Task: estimate the r2SCAN meta-GGA result for a (111)-oriented omega-IrCu2Al7 surface.
Answer: γ_surf 1.42 J/m^2